First-principles data

At the HSE06@PBE level, ordered Ge0.5Si0.5O2 (space group Ima2, #46) shows a computed smallest direct gap of 6.142 eV. According to HSE06@PBE, K1 Li1 O6 Ta2 (space group R3, #146) (+2.4% biaxial strain in the (0001) plane, other dimensions held) has a computed band gap of 4.57 eV. At the SevenNet-0 (machine-learned potential) level, Al1 Ni6 Ru1 (space group P4/mmm, #123) (+1.6% uniaxial strain along [110]) shows a volume of 11.4 Å³ per atom. At the GGA-PBEsol level, lanthanum lutetium oxide (space group P3m1, #156) (remark: doubtful) shows an electron effective mass of 1.16 electron masses. At the GGA-PBEsol level, ordered Sc0.5In0.5N (space group Cm, #8) (-1.2% uniaxial strain along [100]) (remark: doubtful) shows a hole mass (harmonic mean over directions) of 0.847 m_e. At the PBE+D3(BJ) level, Nb1 Se2 Ta1 Te2 (space group P-6m2, #187) shows a volume of 23.2 Å³ per atom. At the GFN1-xTB (tight binding) level, C1 Si3 (space group R3m, #160) (+2.4% biaxial strain in the (0001) plane, other dimensions held) shows a density of states within about 0.2 eV of the Fermi level of 0.052 states/eV per atom, an energy relative to the unstrained cell of 12.91 meV/atom and a mean in-plane stress, positive in tension of 5.177 GPa. According to LDA, a freestanding sheet of vanadium diselenide has a density of states within about 0.2 eV of the Fermi level of 0.787 states/eV per atom and a largest spin moment on one atom of 0.001 μB. According to GGA-PBE, cobalt monoboride (space group Cmcm, #63) (+2.4% uniaxial strain along [100]) has a density of states at the Fermi level of 0.369 states/eV per atom, a mean Fermi velocity of 3.053 10⁵ m/s, an energy relative to the unstrained cell of 3.661 meV/atom and a uniaxial stress, positive in tension of 6.270 GPa. According to MACE-MPA-0 (machine-learned potential), Ni1 Te3 Zn2 (space group Imm2, #44) has a bulk modulus of 47 GPa. At the LDA level, As1 Cd1 Cl1 Mn1 (space group P-6m2, #187) shows a computed band gap of 0.00 eV. At the GGA-PBEsol level, ferroelectric orthorhombic zirconium oxide (-3% biaxial strain in the (001) plane, other dimensions held) shows a mean distance to the nearest neighbour of 2.033 Å, a shortest distance from Zr to its first shell of neighbours of 2.003 Å and a longest distance from Zr to its first shell of neighbours of 2.189 Å. According to GGA-PBE, LiScF4 (space group R-3m) (at 5 GPa) has a volume of 10.7 Å³ per atom. According to PW91, O6 Sn1 Sr2 Ti1 (space group Pmm2, #25) (at 2.5 GPa) has a computed band gap of 2.25 eV. According to GGA-PBE, As4 Ba4 Mg1 Zn1 (space group I222, #23) (-1.5% biaxial strain in the (001) plane) has an energy relative to the unstrained cell of 3.532 meV/atom and a mean in-plane stress, positive in tension of -1.183 GPa. At the GGA-PBEsol level, N2 Se1 Ti2 (space group Cmc21, #36) shows a volume of 18.2 Å³ per atom.